Simulation summary

Crystal  Space group  Theory  Remark  Result
SrCuSbF  P4/nmm  PBEsol  without LO-TO splitting  maximum zone-center phonon frequency (no LO-TO splitting) 305 cm^-1
CaAg3Ga  I4mm  r2SCAN-L  -  mean atomic volume 21.3 Å³/atom